{"formula": "Rb4SnO4", "sg": "I41/acd", "xc": "r2SCAN", "calculated density [g/cc]": 4.52, "energy relative to the most stable decomposition products [meV/atom]": 100, "atomization energy per atom [eV atom⁻¹]": 3.48}
{"formula": "BiMg2VO6", "sg": "No. 62", "case": "window: 700 1400", "xc": "r2SCAN+rVV10", "wavenumber of the most intense Raman band in the 700–1400 cm⁻¹ region [cm-1]": 925, "Raman efficiency of the most intense line between 700 and 1400 cm⁻¹ [10⁻⁹ per cm and steradian]": 143.5, "total Raman dS/dΩ (non-LO modes, 700–1400 cm⁻¹) [10⁻⁹ per cm and steradian]": 245.6, "integrated intensity of the strongest Raman peak between 700 and 1400 cm⁻¹ relative to the whole spectrum [%]": 12, "highest Γ-point phonon frequency without LO–TO splitting [cm-1]": 977}
{"formula": "Al2O3", "sg": "C2/m", "case": "temperature: 300", "xc": "Boltzmann equation in PET-MAD, on a structure that the potential relaxed and DFT didn't", "relative coherence contribution to the lattice thermal conductivity at 300 K (BTE, machine-learned potential) [%]": 1.22, "relative weight of the four-phonon channel in the scattering of phonons that carry heat, from MLIP-based Boltzmann transport at 300 K [%]": 3.3, "mean free path above which phonons carry half of the heat at 300 K (Boltzmann transport, machine-learned potential) [nm]": 43.6, "300 K lattice thermal conductivity (LTC) along a from the Peierls–Boltzmann equation using a machine-learned potential [W/(m·K)]": 25.64, "κ_ph,b (300 K, MLIP + BTE) [W/(m·K)]": 45.55, "lattice thermal conductivity κ_L in the c direction at 300 K from the phonon BTE with a machine learning interatomic potential [W/(m·K)]": 36.64, "experimental value": "Al2O3 (corundum, R-3c): thermal conductivity = 0.3 W/(cm K) (in the basal plane, 298 K); Al2O3 (sapphire, R-3c): thermal conductivity = 35 W/(m K) (single crystal, along c, 311 K, high vacuum apparatus)"}
{"formula": "Er2O2S", "sg": "No. 164", "xc": "r2SCAN", "remark": "4f moments left out", "net spin moment [μB/atom]": 0.00}
{"formula": "InAlP2", "sg": "P-4m2", "case": "temperature: 300", "xc": "r2SCAN+rVV10", "lattice thermal conductivity κ_L in the c direction at 300 K from the phonon BTE with the r2SCAN functional [W/(m·K)]": 28.95}
{"formula": "BaMg2BiSb", "sg": "P3m1", "case": "carriers: electrons", "xc": "full matrix elements in PBEsol, on HSE06's bands", "electron mobility calculated with full electron–phonon matrix elements [cm²/(V s)]": 100}
{"formula": "Y2Ir3Cu", "sg": "No. 194", "xc": "r2SCAN", "net spin moment [μB/atom]": 0.00}
{"formula": "Sc7Ti2TaN10", "sg": "No. 10", "xc": "r2SCAN", "E_form [eV atom⁻¹]": -2.05}